DFT results

When Mo4Se7S in Cm (on the lattice of Zr4Se7S) is calculated with rVV10, the near-Fermi-level density of states (DOS, window half-width ≈ 0.4 eV) is 0.808 states/eV per atom, the degree of spin polarisation around E_F is 3.43 % and the largest local spin magnetic moment μ_spin is 0.214 μ_B.

We ran r2SCAN on Co4NiNb in No. 216 (on the lattice of NbRhCo4) and found that its near-Fermi-level density of states (DOS, window half-width ≈ 0.2 eV) is 1.118 states/eV per atom, its degree of spin polarisation around E_F is -58.39 % and its largest local spin magnetic moment μ_spin is 1.836 μ_B.